Simulation summary

1. CrW5Pt2 (space group P-4m2): optB86b-vdW density of states within about 0.4 eV of the Fermi level 0.968 states/eV per atom, spin polarisation near the Fermi level -5.55 %, largest spin moment on one atom 0.806 μB
2. Na4LiI5 (space group Immm), neutral I vacancy (site 3 of 3), 50-atom cell: DD-r2SCANH calculated widest gap near the Fermi level 3.510 eV, calculated gap between filled and empty levels 1.841 eV, net spin moment of the cell 1 μB, largest spin moment on one atom 0.009 μB
3. Sc4TiO4Se4 (space group C2/m): AM05 (remark: doubtful: it includes the strain energy of another functional's geometry) formation energy -2.57 eV/atom
4. AlNbO4 (space group I41md), Cd dopant on an Al site (Cd_Al), 1 of 6 replaced: HSE substitution energy 7.32 eV
5. Hf2Zr3C2N3 (space group I4/mmm): r²SCAN formation energy -1.66 eV/atom
6. MgCdSSe (space group P4/mmm): GGA-PBEsol volume 20.1 Å³/atom
7. Y3NiIn3Sn2 (10-10) surface (space group P-62m), thickness t = 6.5 Å: vdW-DF2 work function 3.43 eV
8. KSrCaBiO5 (space group Imm2): GGA-PBEsol mean electronic relative permittivity 4.056, long-wavelength refractive index (mean over directions) 2.014
9. Ta4Nb3W (space group P4/mmm), neutral Ta vacancy (V_Ta) (14-fold site), 32-atom supercell: GGA-PBEsol density of states within about 0.4 eV of the Fermi level 1.234 states/eV per atom
10. Ca2AuO2Cl (space group R-3m): GGA-PBEsol calculated band gap 2.83 eV
11. L10 CoPt (space group P4/mmm), Na substituting for Co, 1 in 16: PBEsol+DMFT largest lasting moment of a d shell in the paramagnet 1.437 μB, largest instantaneous moment of a d shell 1.845 μB
12. bialkali antimonide CsK2Sb (110) surface, thickness t = 12.1 Å: GGA-PBEsol electron affinity 2.05 eV [expt.: CsK2Sb (cubic, Fm-3m): electron affinity 1.1 eV (p-type)]
13. MgTaPt2 (110) surface (space group P4/mmm), thickness t = 6.1 Å: rev-vdW-DF2 (remark: doubtful: it includes the strain energy of another functional's geometry) surface energy 2.09 J/m2
14. Pt3RhAl4 (space group Im-3m): GGA-PBEsol volume 14.0 Å³/atom
15. V2FeNiSn2 (space group I-42d), (110) surface, 4.1 Å film: GGA-PBEsol work function 4.46 eV
16. Ti10ON (space group P-1): HSE12 density of states within about 0.4 eV of the Fermi level 0.391 states/eV per atom